Calculated properties

polar Pca2₁ ZrO2 containing Sr on 3.12% of cation sites together with compensating O-site vacancies on 1.56% of O sites, (001) film, 0% biaxial strain, one Zr31SrO63 SQS / r2SCAN+rVV10 (remark: not checked against measurements) / mean static permittivity (at fixed strain): 25.2 / static permittivity normal to the film (at fixed strain): 27.6 / mean optical permittivity: 4.99 / static permittivity along the long axis a (at fixed strain): 21.6 / static permittivity along b (at fixed strain): 26.3 / static permittivity along the polar axis c (at fixed strain): 27.6
Cp adsorbed on Co/Si-terminated CoSi2(110) / rev-vdW-DF2 (remark: this method missed its lab check) / formation energy (against CH4(g) and H2(g)): 4.89 eV
amorphous 1:3:2 indium-gallium-zinc oxide, Zn atom (bonded to 4 O; 3.86 Å from the defect) at interstitial H (charge -1; as a hydroxyl; nearest metals Zn at 2.6 Å, In at 2.6 Å, In at 2.7 Å, Ga at 3.0 Å and Ga at 3.1 Å) / HSE06 on r2SCAN geometries (remark: such values missed their lab check; a learned potential made the glass; metals trap two of the electrons, and in HSE06 such forms are almost never as stable as charge +1; the sign means little, as η is near 1) / quadrupole coupling C_Q of ⁶⁷Zn: 9.7 MHz
InNi2La (Pmma), structure optimized with r2SCAN, axes chosen so that c > a > b / DFT (PBEsol) / ballistic conductance per area (across the (111) plane): 0.436 ×10¹⁵ S/m²
H_i in a-In-Ga-O (In:Ga = 1:5), q = -1, H–Ga = 1.52 Å, nearest O at 2.44 Å from H / DFT (r2SCAN) (remark: a learned potential made the glass; this method's wavenumbers just missed their lab check) / highest harmonic wavenumber of H: 2084 cm-1 / Bader charge of H: -0.36 e
gaseous SnMe3(dmae), name: (2-dimethylaminoethoxo)trimethyltin / PBE0-D3(BJ)//ωB97X-D3(BJ) (remark: not checked against measurements; the ion is at best metastable) / anion vertical detachment energy: 1.39 eV
cubic diamond (C), interstitial Ar atom / r2SCAN with HSE06 band edges (remark: the carriers may be the host's own; a lower state may be missing; the host's gap may be too narrow) / transition level above valence band (+1/0): 1.56 eV / transition level below conduction band (+1/0): 3.74 eV
gas-phase dissociative electron attachment e⁻ + EtNH2 → CH3CHNH2⁻ + H, parent molecule: ethylamine / ωB97M-V//ωB97X-D3(BJ) (remark: not checked against measurements) / thermochemical threshold energy at 0 K: 4.34 eV